First-principles data

compound, symmetry, functional, lattice parameter a [Å], length of lattice vector c [Å]
MoWNb2Se8, P-6m2, r²SCAN+D3(BJ), 3.377, 25.83